DFT results

Q: What does r²SCAN give for orthorhombic BiSbO3 (#33) (uniaxial strain ∥ [100]: -3%)?
A: The distance from antimony to the furthest atom in its first coordination sphere is 2.027 Å and the mean lateral strain ε_lat is 0.864 %.